Formula & Functional & Remark & Reaction energy (each species adsorbed separately) [eV] \\
\hline
dissociation of adsorbed Mo(cyclo[CCHCHCHCH])(CH2CHCH2)(CO)2 into Mo(CH2CHCH2)(CO)2* and cyclo[CCHCHCHCH]* on Mo(110) & RPBE//rev-vdW-DF2 & this method puts whole depositions too far uphill & -0.09 \\
Ru(CH2CHCHCH)(CO)3* dissociation into Ru(CO)3* and CH2CHCHCH* on Ru(0001) & rev-vdW-DF2 & this method puts whole depositions too far uphill & -0.12 \\